Simulation summary

- amorphous InGaZnO4 of low density (4.75 g/cm³), O atom (bonded to 1 In, 1 Ga and 1 Zn; 2.66 Å from the defect) at an O vacancy holding one H (charge -1; as H on metal; the missing O was bonded to 2 In and 1 Ga; nearest metals Ga at 1.9 Å, In at 2.0 Å, In at 2.2 Å, Zn at 3.3 Å and Zn at 3.4 Å): DFT (r2SCAN) (remark: not checked against measurements; a learned potential made the glass; the structure isn't a minimum in HSE06; metals trap two of the electrons, and in HSE06 such forms are almost never as stable as charge +1; without the cell's charged background, about 0.2 eV higher per unit of positive charge; with the core hole its sign may differ) initial-state O 1s binding-energy shift (relative to its element's mean in the defect-free film) -0.41 eV, initial-state O 1s binding-energy shift (relative to the same atom without the defect) -0.17 eV